diffusion of the Sc self-interstitial along the Σ5 (310)[001] symmetric tilt grain boundary in L12 Al3Sc by r2SCAN (remark: not checked against measurements; the defect's lowest form includes an antisite, and might come apart) -> defect segregation energy with respect to bulk Al3Sc (negative = bound) -3.22 eV
diffusion of the Al vacancy along the coincidence interface of Al3Sc(111) with Ta-terminated WC-type TaN(0001), 1:4 coincidence cell, rotation angle 0°, TaN strained by -1.6% and -1.6% by RPBE (remark: the same calculation in r2SCAN missed its lab check; an idealized interface) -> defect segregation energy with respect to bulk Al3Sc (negative = bound) 0.29 eV
diffusion of the interstitial H along the coincidence interface of Al3Sc(111) with O-terminated α-quartz SiO2(0001), 3:4 coincidence cell, rotation angle 30°, SiO2 strained by 1.7% and 1.7% by PBEsol (remark: the same calculation in r2SCAN missed its lab check; an idealized interface; a lower structure may exist) -> defect segregation energy with respect to bulk Al3Sc (negative = bound) -1.08 eV
diffusion of the Sc self-interstitial along the coincidence interface of Al3Sc(111) with Si-terminated 3C-SiC(111), 4:13 coincidence cell, rotation angle 13.9°, SiC strained by 4.1% and 4.1% by RPBE (remark: the same calculation in r2SCAN missed its lab check; an idealized interface; the defect's lowest form includes an antisite, and might come apart) -> defect segregation energy with respect to bulk Al3Sc (negative = bound) -2.16 eV